DFT results

Formula & Space group & Functional & Result \\
\hline
Ce$_{2}$RbSbS$_{8}$ & Cm & r2SCAN + spin-orbit coupling & valence spin splitting 33 meV; conduction spin splitting 2 meV \\
Tl2UO2S2 & C2/m & r2SCAN + spin-orbit coupling & valence spin splitting 0.00 meV; valence spin splitting coefficient α 0.00 eV Å; conduction spin splitting 0.00 meV; conduction spin splitting coefficient α 0.00 eV Å \\